Calculated properties

trigonal VTe2 (vanadium ditelluride) in #164 | MACE-MPA-0 (machine-learned potential) (remark: doubtful: it includes the strain energy of another functional's geometry) | ΔEf: -0.31 eV per atom
rhombohedral KIBr2 in #166 | DFT-PBEsol | ΔEf: -1.09 eV per atom
tetragonal BaLaCuO4 in #107 | r²SCAN+D4 | ΔEf: -2.45 eV per atom
tetragonal Sr2MgZnN in #123 | DFT-r2SCAN | ΔEf: -0.38 eV per atom
tetragonal Nb8TeS3 in #107 | HSE06+D3(BJ) | ΔEf: -0.74 eV per atom
rhombohedral La2PdTe in #166 | PET-OMat-S (machine-learned potential) | ΔEf: -1.13 eV per atom
cubic RbLi2Bi in #225 | DFT-HSE06 | ΔEf: -0.43 eV per atom
monoclinic Li2ZnIn2Se4S in #8 | DFT-r2SCAN | ΔEf: -1.02 eV per atom
orthorhombic TlIn3Br4 in #65 | rev-vdW-DF2 | ΔEf: -0.92 eV per atom
tetragonal Hf4RhIn in #123 | MACE-MPA-0 (machine-learned potential) | ΔEf: -0.41 eV per atom
Pb3Sn2SeTe4 in R-3m | DFT-PBEsol | ΔEf: -0.37 eV per atom
monoclinic AlGa3N3As in #8 | SevenNet-l3i5 (machine-learned potential) | ΔEf: -0.33 eV per atom
orthorhombic K2TiO3 (potassium metatitanate) in #44 | DFT-PBEsol | ΔEf: -2.40 eV per atom [measured: K2TiO3 (Cmcm): formation enthalpy -1610 kJ/mol]
GaAlAsBi in P3m1 | DFT-r2SCAN | ΔEf: -0.22 eV per atom
tetragonal Cu5InSb in #123 | DFT-HSE06 | ΔEf: 0.03 eV per atom
tetragonal ZrZn2Ge in #123 | DFT (LDA) | ΔEf: -0.46 eV per atom
rhombohedral Ti2GaO in #160 | DFT-PBEsol | ΔEf: -1.57 eV per atom
monoclinic Ca2Zn2SiGe in #12 | optB88-vdW (remark: doubtful: it includes the strain energy of another functional's geometry) | ΔEf: -0.56 eV per atom
tetragonal Hf2NbAs in #123 | rVV10 | ΔEf: -0.39 eV per atom
tetragonal HfRuPdGa in #119 | DFT (LDA) | ΔEf: -0.70 eV per atom
rhombohedral SrAg2Zn in #166 | MACE-MPA-0 (machine-learned potential) | ΔEf: -0.23 eV per atom
trigonal W2STe3 in #164 | DFT-HSE06 (remark: doubtful: it includes the strain energy of another functional's geometry) | ΔEf: -0.25 eV per atom
orthorhombic YPd in #63 | DFT-r2SCAN | ΔEf: -0.95 eV per atom [measured: YPd (phase not stated): formation enthalpy -190 kJ/mol (298 K, high temperature calorimetry)]
hexagonal Sr2Co6Al3Ga in #187 | DFT-r2SCAN | ΔEf: -0.07 eV per atom
orthorhombic Pb4Se2STe in #65 | DFT-HSE06 | ΔEf: -0.55 eV per atom
anti-ThCr2Si2-type Er2BiO2 in I4/mmm | SevenNet-l3i5 (machine-learned potential) | ΔEf: -2.71 eV per atom
Ti2VWN2 in P4mm | r²SCAN+SOC | ΔEf: -0.58 eV per atom
triclinic AsS5F in #1 | rVV10 | ΔEf: -0.48 eV per atom
tetragonal Mg2LaCu2 in #139 | vdW-DF-cx (remark: doubtful: it includes the strain energy of another functional's geometry) | ΔEf: -0.09 eV per atom
trigonal InGa2AlSb4 in #156 | DFT-PBEsol | ΔEf: -0.08 eV per atom
hexagonal YScCTe in #186 | DFT (LDA) | ΔEf: -0.94 eV per atom
tetragonal TiZr2Ru in #139 | PET-MAD-S 1.6 (machine-learned potential) | ΔEf: -0.36 eV per atom